crystal & symmetry & system & method & remark & result \\
\hline
gaseous TiI4 & - & name: titanium tetraiodide & binary-encounter-Bethe (BEB) theory on G0W0 levels//ωB97X-D3(BJ) & not checked against measurements & electron-impact total ionization cross section (TICS) at 10 eV 0.308 Å²; electron-impact total ionization cross section (TICS) at 12 eV 2.86 Å²; electron-impact total ionization cross section (TICS) at 15 eV 8.16 Å²; electron-impact total ionization cross section (TICS) at 20 eV 14.6 Å²; electron-impact total ionization cross section (TICS) at 30 eV 21.8 Å²; electron-impact total ionization cross section (TICS) at 50 eV 25.5 Å² \\
one H atom on free-standing graphene with a Stone-Wales defect & - & - & r2SCAN+rVV10 & r2SCAN+rVV10 missed the one such barrier measured; bonds of the sheet break open & energy at the permeation saddle point (free-atom limit taken as zero) 1.04 eV; permeation transition-state energy relative to ½ H$_{2}$ 3.36 eV; transition-state energy for passing through, relative to an adatom on the pristine sheet 1.89 eV \\
clean Ru(0001) & - & band of the up-and-down vibration of H bonded to three Ru (one mode per cell) at the reacting site after the step Me* → CH2* + H* (earlier: Me is adsorbed alone), A$_{cell}$ = 1.0 nm² & r2SCAN+rVV10 & not checked against measurements; the product may have lower forms & integrated IR absorption intensity per cell, polarised along the surface normal 0.2 km/mol \\
non-crystalline InGaZnO$_{4}$ & - & reaction Ga-O + HBr → Ga-Br + H-O of one molecule with one Ga-O bond, representative Ga–O bond of 1.89 Å, attacked Ga 5-coordinated by O, leaving O bonded to 2 Ga, 1 Zn and 1 In at 97°, 99° and 136° to the bond & PBE0-D3(BJ) on r2SCAN+rVV10 geometries & a learned potential made the glass & calculated band gap E$_{g}$ at Γ of the pristine host (no molecule present) 3.24 eV \\
silanol-terminated SiO$_{2}$(101) in the α-cristobalite structure, α$_{OH}$ = 4.9 OH/nm² (single silanols only) & - & reaction O-VOCl2* + NH3 → O-VOCl(NH2)* + HCl (co-reactant's ligand exchange; following O-H* + VOCl3 → O-VOCl2* + HCl; the grafted V is bonded to one O of the surface), lateral cell area of 1.63 nm² & rev-vdW-DF2//r2SCAN+rVV10 & r2SCAN+rVV10 missed its lab check on barriers & surface reaction barrier from the adsorbed reactant, E$_{act}$ 1.10 eV; E$_{TS}$ relative to separated reactants 0.27 eV; activation energy of the reverse reaction starting from the adsorbed products 0.20 eV; overall kinetic barrier for reaction and desorption (largest cumulative climb between any state and a later one) 1.36 eV \\
hydroxylated monoclinic ZrO2(-111), with 4.5 bridging OH per nm² & - & C atom (in C11H19O2; bonded to H and 2 C) of reacted 2,2,6,6-tetramethyl-3,5-heptanedione (enol) (split into C11H19O2 (on Zr) and H (on O)), coverage 0.56 per nm² & HSE06 ΔSCF on r2SCAN+rVV10 geometries & not checked against measurements; other products may be lower & core-level C 1s binding-energy shift (relative to C bonded to H and 2 C in gaseous Hthd) -0.80 eV \\
wurtzite zinc(II) oxide & - & substitutional Cu impurity at the Zn site paired with a vacant O site, total magnetization (μB): 1 for q = +2, 0 for q = +1 & DD-r2SCAN & - & charge-state transition level (2+/1+) referenced to the VBM 2.21 eV; charge-state transition level (2+/1+) under the CBM 1.14 eV \\
bare TiO$_{2}$-terminated tetragonal SrTiO$_{3}$(001) after adsorption of 2.5 HBr per nm² & - & A = 1.21 nm² per surface cell & r2SCAN+rVV10 & a rebuilt layer, which a real surface needn't reach & back-bond scission count per cell 4 \\
($\bar{1}$11)-oriented monoclinic HfO$_{2}$ with a hydroxylated surface holding 2.3 terminal OH, 2.3 bridged OH and 2.3 H$_{2}$O per square nanometre & - & surface O atom (bonded to H and 2 Hf; 0.6 Å below the adsorbate-free surface's top heavy atom) beside the adsorbed product of the step O-H* + Zr(NMe2)4 → O-Zr(NMe2)3* + HNMe2, adsorbed at an areal density of 0.76/nm² & HSE06 ΔSCF on r2SCAN+rVV10 geometries & its lab check passed, but had no case like this; the product may have lower forms & O 1s binding energy (referenced to the vacuum level of the adsorbate-free surface, calibrated to one measured line) 535.82 eV; O 1s binding energy shift relative to the substrate peak 1.10 eV \\
amorphous mixed oxide of indium, gallium and zinc in the atomic proportions 1:2:1 & - & O atom (bonded to 2 Ga and 1 Zn; 3.87 Å from the defect) at an O vacancy with one H 3.5 Å away (charge -1; as H on metal; the missing O was bonded to 1 In and 2 Ga; the metals nearest to the vacant site are In at 1.5 Å, Ga at 1.7 Å, In at 2.6 Å, Ga at 2.9 Å and Ga at 3.2 Å) & DFT (r2SCAN) & such values missed their lab check; a learned potential made the glass; metals trap two of the electrons, and in HSE06 such forms are almost never as stable as charge +1 & ¹⁷O quadrupolar coupling constant C_Q 5.33 MHz; asymmetry parameter of the nuclear quadrupole interaction 0.68 \\
pre-reaction complex of the gas-phase abstraction Sb(N(CH$_{3}$)$_{2}$)3 + H → Sb(CH$_{3}$NCH$_{2}$)(N(CH$_{3}$)$_{2}$)2 + H$_{2}$ & - & doublet state & ωB97M-V//ωB97X-D3(BJ) & not checked against measurements & ΔH(298 K) relative to separated reactants -36.9 kJ/mol \\
bixbyite In2O3 & Ia-3 & Al on In's site next to W on In's site, charge +3, on the In site with 6 O at 2.13 to 2.23 Å, atom: W with 6 O at 1.85 to 2.11 Å, part of the defect & PBEsol ΔSCF on r2SCAN geometries & such values missed their lab check, which had only other elements & W 4f BE shift referenced to the tungsten-on-indium defect with charge +3 -0.12 eV \\
nitrogen atom adsorbed on the Al termination of NiAl(100) & - & 3 N adatoms per cell (4.5 nm⁻²), the most weakly bound one in its preferred site while the rest remain adsorbed & rev-vdW-DF2 & - & maximum displacement of a substrate atom due to all N atoms in the supercell 0.29 Å; energy cost of the host-lattice distortion caused by all N atoms in the cell together 0.36 eV \\
reaction 2 Ni(iPr-amd)2(g) + 6 Al(CH3)2Cl(g) → Ni2Al3(s) + 3 Al(CH3)Cl2(g) + 2 HiPr-amd(g) + 2 CH3CHCH2(g) + 2 CH3CCH(g) + 2 CH3CN(g) + 7/2 C2H2(g) + 2 HCN(g) + 12 H2(g) & - & HiPr-amd: N,N'-diisopropylacetamidine, iPr-amd: N,N'-diisopropylacetamidinate & r2SCAN+rVV10//rev-vdW-DF2 & this method missed its lab check, putting depositions too far uphill & ΔE$_{rxn}$ (electronic) 21.36 eV; reaction Gibbs energy at 200 °C with all gaseous species at partial pressures of 1 bar 5.06 eV; reaction Gibbs energy at 300 °C with all gaseous species at partial pressures of 1 bar 2.30 eV; reaction Gibbs energy at 400 °C with all gaseous species at partial pressures of 1 bar -0.48 eV \\
W & Im-3m & ordered alloy with Be on 1 of 16 W sites, neutral W15Be cell of symmetry Pm-3m, in tension along [100], other stresses relaxed & DFT (r2SCAN) & - & true tensile stress σ at ε = 1% 3.84 GPa; true tensile stress σ at ε = 2.5% 9.08 GPa; true tensile stress σ at ε = 5% 16.7 GPa; true tensile stress σ at ε = 7.5% 22.1 GPa; true tensile stress σ at ε = 10% 25.2 GPa; true tensile stress σ at ε = 12.5% 26.7 GPa \\
bare Ag(111) & - & ordered monolayer of the carboxylic acid C12H22O2 (R-COOH → RCOO* + ½ H2, R = undec-10-enyl), 4.63 molecules per nm², 1 per cell & rev-vdW-DF2 & - & N$_{gauche}$ in the tails 0 per cell; mean count of surface attachment bonds 3 per molecule; average O(molecule)–Ag(surface) bond distance 2.34 Å \\
amorphous In-Zn oxide (In:Zn = 1:5) & - & O atom (bonded to 1 In and 3 Zn; 2.93 Å from the defect) at an O vacancy holding two H (charge 0; as two H on metals; the missing O was bonded to 2 In and 2 Zn; nearest metals Zn at 2.1 Å, Zn at 2.1 Å, In at 2.2 Å, In at 2.8 Å and Zn at 3.2 Å) & HSE06 on r2SCAN geometries & such values missed their lab check; a learned potential made the glass & ¹⁷O quadrupolar coupling constant C_Q -3.48 MHz \\
alpha-gallium(III) nitride & - & substitutional In impurity at the Ga site paired with a vacant N site, charge +3, atom: In with 3 N at 2.05 to 2.07 Å, part of the defect & HSE06 ΔSCF on r2SCAN geometries & such values missed their lab check, which had only other elements & In 3d BE shift referenced to the indium-on-gallium defect with charge 0 2.12 eV \\
rhombohedral antimony(III) telluride & - & substitutional Li impurity at the Sb site & HSE06 + a hydrogenic model with r2SCAN's band mass & an unsure finite-size correction; spin-orbit coupling matters here, and is left out; this method missed its lab check & charge-state transition level (0/1-) referenced to the VBM 0.00 eV; charge-state transition level (0/1-) under the CBM 0.47 eV; charge-state transition level (1-/2-) referenced to the VBM 0.00 eV; charge-state transition level (1-/2-) under the CBM 0.47 eV \\
gaseous Zn(NHMe)2 & - & name: bis(methylamido)zinc & binary-encounter-Bethe (BEB) theory on G0W0 levels//ωB97X-D3(BJ) & not checked against measurements & electron ionization (EI) cross-section peak energy 82 eV \\
amorphous ternary oxide containing gallium and zinc in a mole ratio of 1 to 2 & - & Ga atom (bonded to 4 O; 3.21 Å from the defect) at an O vacancy holding two H (charge 0; as two H on metals; the missing O was bonded to 1 Ga and 3 Zn; nearest metals Zn at 2.0 Å, Ga at 2.2 Å, Zn at 2.3 Å, Zn at 2.3 Å and Ga at 3.3 Å) & LAK on r2SCAN geometries & such values missed their lab check; a learned potential made the glass & C_Q(⁷¹Ga) -3.0 MHz \\
amorphous ternary oxide containing indium and zinc in a mole ratio of 1 to 3 & - & H atom (neighbours Zn at 1.76 Å (which has 3 O), Zn at 1.80 Å (3 O), Zn at 1.91 Å (3 O); nearest O at 2.77 and 2.84 Å) at an O vacancy holding two H (charge +2; as one H on metal and a hydroxyl; the missing O was bonded to 4 Zn; nearest metals Zn at 1.9 Å, Zn at 1.9 Å, Zn at 2.1 Å, Zn at 3.2 Å and Zn at 3.4 Å) & HSE06 on r2SCAN geometries & such values missed their lab check, which had only other elements; a learned potential made the glass & ²H C_Q -0.040 MHz; asymmetry parameter of the nuclear quadrupole interaction 0.55 \\
HF$_{2}$⁻-mediated Si–Ge bond scission in the SiGe model cluster SiH$_{2}$(GeH$_{3}$)-GeH$_{3}$ in water & - & extra explicit waters: 4, etchant: 1 M, mechanism: associative & PBE0-D3(BJ)/SMD//B3LYP-D4 & this method missed its lab check; no saddle was found, so a constrained structure stands in for it; in ωB97M-V/SMD it lies below a neighboring minimum, so is no barrier from that side & Gibbs energy of the Si–Ge cleavage transition state (TS2) at 25 °C measured from the reactants at infinite separation 80.4 kJ/mol \\
orthorhombic rhodium silicide (RhSi) & Pnma & solute Be atoms, chemical potentials bounded by the elemental phases or spontaneous vacancy formation, competing compounds not considered & RPBE on r2SCAN geometries & the same calculation in r2SCAN missed its lab check & activation energy for Si-vacancy-mediated diffusion at equilibrium under Rh-rich conditions, referenced to the most stable site 1.89 eV; Q (V_Si mechanism, equilibrium, Si-rich, from the most stable site) 4.26 eV \\